## amorphous mixed oxide of indium, gallium and zinc in the atomic proportions 2:1:2, Zn atom (bonded to 5 O; to 4 O without the defect; 3.84 Å from the defect) at interstitial H (charge +1; as a hydroxyl; nearest metals In at 2.5 Å, Ga at 2.7 Å, In at 2.7 Å, In at 2.9 Å and Ga at 2.9 Å)
LAK on r2SCAN geometries results
remark: such values missed their lab check; a learned potential made the glass
C_Q (e²qQ/h) of ⁶⁷Zn: 16.8 MHz

## the reaction SiHI3* → SiI3* + H* on Si-terminated tetragonal MoSi2(112)
optB88-vdW//rev-vdW-DF2 results
remark: the same calculation in rev-vdW-DF2 missed its lab check; further bonds break past the saddle
saddle-point energy with respect to the gaseous reactant: -0.60 eV

## monoclinic Hf0.5Zr0.5O2 of space group P21/c doped with Ga at a 6.25% cation-site fraction and F at a 3.12% anion-site fraction, stress-free, one quasi-random Hf15Zr15Ga2O62F2 cell
r2SCAN+rVV10 results
mass density: 7.817 g/cc
effective polar phonon frequency: 346 cm^-1

## polar o-HfO2 with 6.25% of the cations replaced by Ce, clamped to the polar phase's (111) plane at -1% biaxial strain, in its own lowest orientation, one quasi-random Hf30Ce2O64 cell
DFT (LDA) results
remark: not checked against measurements
calculated Eg (counting any defect levels): 2.19 eV

## non-crystalline Ga-Zn oxide of metal composition Ga:Zn = 5:1, Ga atom (bonded to 5 O at 1.84 to 2.02 Å), defect-free, quenched sample 1
r2SCAN with semicore states results
remark: such values missed their lab check; a learned potential made the glass
⁷¹Ga quadrupolar coupling constant C_Q: -13.0 MHz

## O vacancy in TiN(001)/a-ZrO2/TiN(001), 2.0 Å from the electrode's outer plane at interface 1, at a site bonded to 1 Ti + 3 Zr, 8.6×10¹³ per cm²
DFT-r2SCAN results
remark: one site in one model; not checked against measurements
E_f(EF,electrode) relative to molecular O2: 5.62 eV
ΔE_scav for O from this site to an interstitial position in the bulk-like part of the electrode (< 0 favourable): 7.24 eV
ΔE_scav for O from this site into a N vacancy already present in the electrode (< 0 favourable): 1.00 eV

## an O vacancy with added H near the interface of amorphous Al2O3 on amorphous InGa3Zn2O8, 1.2 Å into the amorphous Al2O3 from interface 1
DFT-HSE06 results
remark: one site in one model
net spin moment, q = 0: 1 Bohr magnetons
length of the shortest bond formed by the H atom, with Al, charge state 0: 1.681 Å
q_IAO(H), charge state 0: -0.22 e
Hirshfeld spin population of the most spin-polarized atom, Ga, charge state 0: 0.28 Bohr magnetons

## Be-alloyed rock-salt MgO containing 3 Be in place of Mg per 16 formula units, lowest arrangement found, stress-free, space group Cm, pseudocubic axes a ≤ b ≤ c
DFT-PBEsol results
remark: the same calculation in r2SCAN+rVV10 missed its lab check
frequency of the soft mode polarized along a: 368 cm^-1
wavenumber of the soft transverse optical phonon polarised along b: 402 cm^-1
frequency of the soft mode polarized along c: 402 cm^-1
ratio of the soft-mode dielectric strength to the ionic permittivity along a: 0.16
proportion of the ionic dielectric response along b arising from the soft phonon: 0.12
fraction of the c-axis ionic permittivity due to the soft mode: 0.12

## low-density non-crystalline InGaZnO4 (mass density 4.75 g/cm³), O atom (neighbours Ga at 1.85 Å (which has 5 O), Ga at 1.90 Å (5 O), Ga at 1.91 Å (5 O)), defect-free, quenched sample 5
HSE06 ΔSCF on r2SCAN geometries results
remark: not checked against measurements; a learned potential made the glass
XPS chemical shift ΔEb of the O 1s level relative to its mean in the defect-free film: -0.19 eV

## 4H-SiC (P63mc, hexagonal), substitutional F impurity at the C site, 4H polytype, hexagonal (h) C site, neutral, 1 unpaired electron, F relaxed off the site
HSE06 (partly with r2SCAN force constants) + T-matrix results
remark: not checked against measurements; leaves out scattering by the defect's spin or reorientation; from a small supercell, whose images affect the defect strongly; rough, as a distortion around the defect is nearly unstable
resonant frequency of phonon–defect scattering: 3.8 THz

## amorphous In-Ga-Zn oxide (In:Ga:Zn = 5:1:6), In atom (with a share of the trapped electrons; neighbours O at 2.07, 2.20 and 2.41 Å; H at 2.19 Å; nearest metal Zn at 2.61 Å; 2.18 Å from the defect) at an O vacancy holding one H (charge -1; as H on metal; the missing O was bonded to 1 In, 1 Ga and 1 Zn; nearest metals Ga at 1.6 Å, In at 2.2 Å, Zn at 2.9 Å, In at 3.3 Å and In at 3.5 Å)
DFT-r2SCAN results
remark: a learned potential made the glass; it may ionize in a larger cell; metals trap two of the electrons, and in HSE06 such forms are almost never as stable as charge +1
s-electron gain inside the atomic sphere vs. the same atom with no defect: 0.17

## the reaction CH3C(CH3)O* → CH3CCH3* + O* on Si-terminated C49-TiSi2(021) (axes a < c < b)
RPBE//rev-vdW-DF2 results
remark: not checked against measurements; the surface itself rearranges
ΔrE for separately adsorbed species: -0.46 eV

## a-SiO2 with a surface OH coverage of 4.1 per nm², reaction O-H* + Hf(OiPr)4 → O-Hf(OiPr)3* + iPrOH (Hf(OiPr)4 = tetraisopropoxohafnium) at a full inhibitor layer of bis(dimethylamino)dimethylsilane (bound by SiMe2(NMe2)2 + H* → SiC4H12N* + C2H7N; 2.1 per nm²), less one molecule per cell,, 1.45 nm² cell
rev-vdW-DF2//r2SCAN+rVV10 results
remark: not checked against measurements; an unconfirmed saddle; crowded by its periodic images; one patch of a glass that a learned potential made; the reference layer relaxed to a lower form; the slab has a lower form
reaction barrier from the adsorbed state: 0.33 eV

## bare α-Al2O3 (0001) substrate, surface Al atom (bonded to 3 O, and to N of the adsorbate; 0.3 Å above the adsorbate-free surface's top heavy atom) beside the adsorbed product of the step SiMe2(NMe2)2 → SiMe2(NMe2)* + NMe2*, coverage 0.73 per nm²
r2SCAN ΔSCF on r2SCAN+rVV10 geometries results
remark: its lab check passed, but had no case like this; the product may have lower forms
Al 2p3/2 chemical shift referenced to the substrate's own Al 2p3/2 line: -0.49 eV
Al 2p3/2 initial-state shift vs. the substrate line: -0.73 eV
Al 2p3/2 XPS shift due to final-state effects, measured from the substrate's own peak: 0.24 eV

## elementary step Mo(NH3)* → Mo(NH2)* + H* on β-Mo2N(001) (Mo/N termination)
r2SCAN+rVV10//rev-vdW-DF2 results
remark: the same calculation in rev-vdW-DF2 missed its lab check; the barrier may be too low, as DFT didn't follow the whole path
Ea from the adsorbed reactant: 0.80 eV

## tetragonal P42/nmc HfO2 with Ta substituting 6.25% of the cation sites and N substituting 3.12% of the anion sites, stress-free, one quasi-random Hf30Ta2O62N2 cell
DFT-PBEsol results
remark: not checked against measurements; the tetragonal cell is distorted, and is tetragonal only on average
shortest pseudocubic lattice parameter: 5.047 Å
intermediate pseudocubic lattice parameter: 5.078 Å
longest pseudocubic lattice constant: 5.201 Å

## O vacancy decorated with 2 Cl atoms near the amorphous SiO2/amorphous InGaZnO4 interface, 0.8 Å into the amorphous InGaZnO4 from interface 1
HISS results
remark: one site in one model; a lower structure may be missing; includes a wider rearrangement of the stack; not checked against measurements
reaction energy for defect passivation using Cl2 molecules as source or sink of atoms, Fermi level at the middle of the amorphous InGaZnO4 band gap (exothermic negative): 0.57 eV
passivation energy, 2 HCl in and H2 out, exothermic < 0, Fermi level at amorphous InGaZnO4 mid-gap: 2.61 eV

## isolated system of one neutral gallium atom and one neutral niobium atom, lowest electronic state found, classical scattering by the repulsive part of the potential, Ga striking Nb at rest, by laboratory energy
scalar-relativistic r2SCAN results
remark: not checked against measurements
elastic stopping cross section at 175 eV: 364 eV Å²
elastic stopping cross section at 525 eV: 674 eV Å²
elastic stopping cross section at 1750 eV: 1220 eV Å²
elastic stopping cross section at 5251 eV: 1980 eV Å²

## non-crystalline Ga-Zn oxide of metal composition Ga:Zn = 1:2, O atom (bonded to 1 Ga and 3 Zn; 3.30 Å from the defect) at an O vacancy (charge +2; the missing O was bonded to 4 Zn; nearest metals Zn at 2.1 Å, Zn at 2.4 Å, Zn at 2.5 Å, Zn at 2.9 Å and Ga at 3.0 Å)
LAK on r2SCAN geometries results
remark: such values missed their lab check; a learned potential made the glass; includes a lasting rearrangement of the glass
nuclear quadrupole coupling constant C_Q of ¹⁷O: 1.66 MHz

## amorphous HfO2 with 6.7×10¹⁴ F atoms/cm², ligand transfer F* + SiCl2(CH3)2 → Cl* + SiFCl(CH3)2, which hands Cl to a top Hf atom (originally bonded to 5 F and 1 O), 1.19 nm² cell
RPBE//r2SCAN+rVV10 results
remark: not checked against measurements; one patch of a glass that a learned potential made; the surface is metastable, as it has a lower form
pre-reaction adsorption energy, negative for a bound state: 0.17 eV
energy of reaction between the separated reactants and the separated products: -0.11 eV
reaction energy before product desorption, relative to the separated reactants: 0.33 eV
energy change on desorption of the gaseous product: -0.44 eV

## the gas-phase reaction ScCl2Br → ScCl2 + Br
CCSD(T)//PBE0-D3(BJ) results
remark: not checked against measurements
bond dissociation enthalpy at 298 K: 436.7 kJ mol⁻¹

## gas-phase dissociative electron attachment e⁻ + SiCl2(SMe2) → SiCl(SMe2)⁻ + Cl
CCSD(T)//ωB97X-D3(BJ) results
remark: not checked against measurements; a ground state's spin is unsure
minimum energy thermochemically required for the reaction at 0 K: 3.51 eV

## ScSi (Cmcm, orthorhombic), 0.2 at.% excess Si
r2SCAN + transition-state theory with r2SCAN vibrations results
remark: this method missed its lab check on diffusion in compounds; a lower path may exist
diffusion activation energy Q of Si in the c direction at 300 °C (net atomic transport, not tracer): 2.13 eV
log10 of the mass-transport (non-tracer) diffusion coefficient of Si along the c axis in cm²/s at 100 °C: -34.9
log10 of the mass-transport (non-tracer) diffusion coefficient of Si along the c axis in cm²/s at 300 °C: -24.8
log10 of the mass-transport (non-tracer) diffusion coefficient of Si along the c axis in cm²/s at 400 °C: -22.0
c-axis diffusion prefactor D0 for net mass transport of Si (non-tracer): 8e-07 cm²/s
ΔV* for Si diffusion ∥ c (net transport, not tracer): 1.29 atomic volumes

## C2H4* on Si-terminated NbSi2(10-12)
detailed balance with unit sticking on r2SCAN+rVV10//rev-vdW-DF2 results
remark: the same calculation in rev-vdW-DF2 missed its lab check on binding energies
lg(k_des/s⁻¹) at T = 200 °C: 3.2
lg(k_des/s⁻¹) at T = 300 °C: 5.7
lg(k_des/s⁻¹) at T = 400 °C: 7.3

## AlH(CH3)2Br(a) → AlH(CH3)2(a) + Br(a) on the Al-terminated (110) face of Al3Ti
optB88-vdW//rev-vdW-DF2 results
remark: this method puts whole depositions too far uphill
ΔrE for separately adsorbed species: 0.05 eV

## AlN, layered hexagonal, buckling suppressed by constraint, cation-site dopants Zn (16.7%) and V (8.33%), stress-free, one quasi-random Al36Zn8V4N48 cell
DFT-PBEsol results
remark: not checked against measurements
cell length a: 3.318 Å
cell parameter c: 4.231 Å

## ordered Mg0.625Hg0.375 (P63/mcm, hexagonal), r2SCAN structure
HSE06 + Boltzmann transport with a constant mean free path results
remark: the same calculation in r2SCAN missed its lab check
ordinary low-field Hall coefficient RH for B ∥ a at 295 K (negative for electrons): 4.89 ×10⁻¹⁰ m³/C
low-field ordinary Hall coeff. (295 K, B ∥ c, n-type negative): 3.69 ×10⁻¹⁰ m³/C
directionally averaged low-field Hall coefficient R0 at T = 295 K: 4.49 ×10⁻¹⁰ m³/C

## bare Si(100) p(2×2) surface with tilted dimers, N atom (in C3H8N; bonded to 2 C, and to Si of the surface) of the adsorbed product of the step Hf(NEtMe)4 → Hf(NEtMe)3* + NEtMe*, coverage 0.85 per nm²
PBEsol ΔSCF on r2SCAN+rVV10 geometries results
remark: its lab check passed, but had no case like this; the product may have lower forms
N 1s binding energy (referenced to the vacuum level of the adsorbate-free surface, calibrated to one measured line): 403.11 eV

## C at the coherent twin boundary of a Σ3 (111)[1-10] symmetric tilt bicrystal of fcc Cu, interstitial, 6.02 solute atoms per nm²
DFT-r2SCAN results
remark: the solute's site lies off the boundary plane
nearest-neighbour C–Cu spacing (minimum): 1.92 Å
net atomic charge of the C solute from Bader analysis: -1.02 e
additional expansion perpendicular to the boundary plane vs. the clean boundary: 0.34 Å

## ZnTe (F-43m), interstitial Al
r2SCAN+rVV10 results
remark: the guest may have taken a host atom's site; this charge state isn't settled
nearest-neighbor Al-Te distance (charge state +2): 2.65 Å

## gaseous isopropoxodimethylaluminium dimer ([AlMe2(OiPr)]2), O atom (bonded to C and 2 Al; one of 2 alike), isolated molecule
r2SCAN+rVV10 results
internuclear distance of the oxygen-carbon bond: 1.44 Å
internuclear distance of the oxygen-aluminum bond: 1.85 Å

## MgO (Fm-3m), V on Mg's site, neutral, 3 unpaired electrons, 1e20 defects/cm³
HSE06 (partly with r2SCAN force constants) + T-matrix and Boltzmann transport results
remark: the same calculation in r2SCAN missed its lab check; leaves out scattering by the defect's spin or reorientation
mean phonon scattering rate at 2 THz due solely to defect-induced IFC changes: 0.085 ns⁻¹
mean phonon scattering rate at 3 THz due solely to defect-induced IFC changes: 0.37 ns⁻¹
mean phonon scattering rate at 4 THz due solely to defect-induced IFC changes: 1.0 ns⁻¹
mean phonon scattering rate at 6 THz due solely to defect-induced IFC changes: 3.8 ns⁻¹
mean phonon scattering rate at 8 THz due solely to defect-induced IFC changes: 13 ns⁻¹
mean phonon scattering rate at 12 THz due solely to defect-induced IFC changes: 42 ns⁻¹